{"formula": "Ag2ClI", "sg": "P3m1", "case": "+1% uniaxial strain along [11-20]", "xc": "GFN1-xTB (tight binding)", "calculated energy gap [eV]": 2.30}
{"formula": "cinnabar-type CdTe", "xc": "DFT (r2SCAN)", "calculated energy gap [eV]": 0.59, "measured": "CdTe (zincblende, F-43m): band gap = 1.43 eV (298 K)"}
{"formula": "IrPt2PdSi4", "sg": "Pm, no. 6", "case": "+2% biaxial strain in the (010) plane", "xc": "DFT (r2SCAN)", "calculated energy gap [eV]": 0.00}
{"formula": "AsS", "sg": "C2/c", "case": "at 4.5 GPa", "xc": "HSE06+D3(BJ)", "calculated energy gap [eV]": 1.78, "measured": "AsS (realgar, P21/c) at ambient pressure: band gap = 2.5 eV"}